| Crystal | System | Method | Remark | Result |
|---|---|---|---|---|
| a-InGaZnO4 (low density, 5.24 g/cc) | Ga atom (neighbours O at 1.83, 1.84 and 1.95 Å; H at 1.59 Å; nearest metal Ga at 3.04 Å; 1.59 Å from the defect) at an O vacancy holding two H (charge +2; as one H on metal and a hydroxyl; the missing O was bonded to 2 Ga and 1 Zn; nearest metals Ga at 1.8 Å, Zn at 2.0 Å, Ga at 2.7 Å, Zn at 3.1 Å and Zn at 3.6 Å) | LAK on r2SCAN geometries | such values missed their lab check; a learned potential made the glass | quadrupole coupling C_Q of ⁷¹Ga 19.8 MHz; field-gradient asymmetry η 0.72 |
| gas-phase reaction Zr(MeCp)(OH)3 → Zr(MeCp)(OH)2 + OH | - | ωB97M(2)//PBE0-D3(BJ) | not checked against measurements | bond dissociation enthalpy at 298 K 492.9 kJ/mol |
| gas-phase dissociation SiMe3(OH) → SiMe3 + OH | - | r2SCAN-D4//ωB97X-D3(BJ) | not checked against measurements | bond dissociation energy at 0 K 5.36 eV |
| on Ir(111), the step SiH3OC(CH3)(CHC(CH3)(O))(a) → acac(a) + SiH3(a) | acac: acetylacetonate | RPBE//rev-vdW-DF2 | not checked against measurements; a lower, chelated state may have been missed | reaction energy (each species adsorbed separately) -0.64 eV |